Compound; System; Method; Remark; Result
rutile (TiO2); Zn substituting for Ti (Zn(Ti)), charge -1, spin 1/2, about Cs symmetry, nucleus: O with 3 Ti at 1.93 to 1.98 Å, 2.68 Å from the atom with the most spin, mean of 2 alike; r²SCAN on HSE06 geometries; "this charge is never the stable one; in a test radical the isotropic part was over 25% off the all-electron value"; "¹⁷O A_iso -5.45 MHz; uniaxial hyperfine constant b of the oxygen-17 nucleus (A∥ = a + 2b) -5.54 MHz"
theta-Al2O3; Si-H pair (Si(Al)–H(i)), charge +1, spin 1/2, on the Al site with 4 O at a mean 1.77 Å, about C1 symmetry, nucleus: O with 3 Al at 1.76 to 1.86 Å, 2.27 Å from the atom with the most spin; DD-PBE0 on HSE06 geometries; this charge is never the stable one; "¹⁷O A_iso -28.6 MHz; uniaxial hyperfine constant b of the oxygen-17 nucleus (A∥ = a + 2b) -5.35 MHz; eQV_zz/h at the ¹⁷O nucleus 3.02 MHz; Voronoi spin population of the atom 0.030 electrons"